DFT results

| compound | symmetry | theory | remark | result |
|---|---|---|---|---|
| Co2NiPtN | P4/mmm, #123 | r2SCAN | - | reflectivity at 450 nm 46 %; reflectivity at 550 nm 56 %; reflectivity at 633 nm 59 %; reflectivity at 650 nm 58 % |
| WCrSi4 | P4/mmm, #123 | r2SCAN | - | electronic DOS at the Fermi energy 0.061 per eV per atom |
| CuMg30MnO32 | P4/mmm | r²SCAN+U | - | average electron effective mass 13.00 m₀ |
| UTe2Cl2 | C2/m, #12 | r²SCAN+rVV10 | - | U 6d electron count per atom (filled states) 2.2; U 5f electron count per atom (filled states) 2.9; occupied U 5f band centre relative to the VBM -0.67 eV; Te 5s electron count per atom (filled states) 1.8; occupied Te 5s band centre relative to the VBM -10.82 eV; Te 5p electron count per atom (filled states) 4.1 |
| NaBaGaS3 | Pnma | r2SCAN | - | valence-band separation E_v1 − E_v2 0.00 eV |
| ZrTi5Fe6 | Cmmm, #65 | r2SCAN | - | Im ε_inter at ħω = 0.5 eV 24; Im ε_inter at ħω = 0.75 eV 22; Im ε_inter at ħω = 1 eV 20; Im ε_inter at ħω = 1.25 eV 18; Im ε_inter at ħω = 1.5 eV 22; Im ε_inter at ħω = 2 eV 35 |
| Mn2WGa | Fm-3m, #225 | r2SCAN | - | compression modulus 151 GPa |
| ordered Cs1.5Na0.5ZnCl4 | P-3m1, #164 | r²SCAN+rVV10 | - | calculated bandgap 5.3 eV |
| Ti3W | P21/m, #11 | r2SCAN | - | mean Bader effective charge Q_B of Ti 0.54 e; mean Bader effective charge Q_B of W -1.62 e |
| GdAtCl2 | C2/m | r²SCAN+rVV10 | - | mean atomic volume 36 Å³ per atom |
| Ba8PtGa2 | C2/m, #12 | r²SCAN+rVV10 | - | mean atomic volume 48 Å³ per atom |
| TaIrCu | Imm2, #44 | r2SCAN | - | bandgap calculated with spin–orbit coupling (SOC) 0.00 eV |
| BaAu2Al2 | C2/c, #15 | r2SCAN | - | ΔH_f -0.7 eV/atom |
| Pt6ZnBi | P4/mmm | r2SCAN | - | total DOS at the Fermi energy calculated with SOC 0.45 per eV per atom |
| Sr2ZnSnS5 | Cmc21, #36 | r²SCAN+SOC | - | r2SCAN gap with SOC 0.96 eV |
| BiAl2BO6 | C2/c, #15 | r2SCAN | - | d_NN(B–O) 1.45 angstrom; d_NN(Al–O) 1.74 angstrom; d_NN(Bi–O) 2.31 angstrom |
| Ca2Ir | C2/m, #12 | r2SCAN | - | worst-axis ρ_0λ 64.2 ×10⁻¹⁶ Ω m² |
| C20H18N2O8 | P-1, #2 | r²SCAN+rVV10 shifted to the HSE06 gap | - | n(0) 1.81; ε_inf 3.29; refractive index at 589 nm 1.89; optical anisotropy Δn in the long-wavelength limit 0.646; birefringence (λ = 589 nm) 0.774; constringence 13 |
| KNaS2 | P-62m | r²SCAN+rVV10 | - | electron effective mass for density of states calculations 1.4 m₀; effective density of states in the conduction band at room temperature 4.2e+19 cm^-3; energy separation to the next conduction band 0.21 eV; valence-band hole effective mass 1.9 m₀; valence band DOS mass 3.0 m₀; effective density of states in the valence band at room temperature 1.3e+20 cm^-3 |
| RbLi2TaSe4 | Ama2, #40 | r²SCAN+rVV10 | - | average electron effective mass 2.40 m₀ |
| K4PuF10 | C2/m, #12 | r²SCAN+U | - | mean Bader effective charge Q_B of K 0.91 e; mean Bader effective charge Q_B of Pu 2.98 e; mean Bader effective charge Q_B of F -0.66 e |
| Fr3RbS2 | P-4m2, #115 | HSE06 | - | calculated lowest direct bandgap 2.39 eV; bandgap calculated with spin–orbit coupling (SOC) 2.22 eV; calculated direct band gap with SOC 2.29 eV |
| CuZnPdF6 | P-31c, #163 | r²SCAN shifted to the HSE06 gap | - | ordinary refractive index at 589 nm 1.67; c-axis refractive index at 589 nm 1.66 |
| RbAgHfTeSe2 | P21/m, #11 | r²SCAN+rVV10 | - | ΔH_f -1.2 eV/atom |
| RbCuRhCl6 | C2 | r²SCAN+rVV10 | - | hull distance 54 meV atom⁻¹; cohesive energy per atom 3.24 eV/atom; density 3.21 g/cm³ |
| PdSiS | Pca21, #29 | r²SCAN shifted to the HSE06 gap | - | calculated absorption edge offset above E_g 0.43 eV; energy at which direct absorption first reaches 10 per micrometre 1.48 eV; 589 nm absorption coefficient due to k-conserving transitions 24 per μm; photovoltaic efficiency limit of a 0.5 μm film from direct optical transitions 18.5 % |
| Ti3SbTe3 | P63/m, #176 | r²SCAN+rVV10 | - | mean atomic volume 27 Å³ per atom |
| GaCr5Se8 | C2/m | r2SCAN | - | ΔH_f -0.7 eV/atom |
| Ti4MoRh3 | I4/mmm | r2SCAN | - | electronic DOS at the Fermi energy 0.55 per eV per atom |
| Sc3Ru2Si4 | C2/m, #12 | r2SCAN | metallic, and in good metals electrons carry most of the heat | bulk-to-shear modulus ratio 1.82; longitudinal wave speed c_L 6.82 km/s; shear sound velocity 3.84 km/s; mean acoustic wave velocity 4.28 km/s; T_Debye 500 K; κ_L,min 1.2 W/mK |
| K3HoOs2O9 | P-3m1, #164 | r2SCAN | 4f levels left out | total DOS at the Fermi energy calculated with SOC 0.24 per eV per atom |
| Fe2Pd5Zn | Pbam | r2SCAN | - | average Bader volume per Fe atom 10.8 Å3; average Bader volume per Pd atom 16.1 Å3; average Bader volume per Zn atom 10.9 Å3 |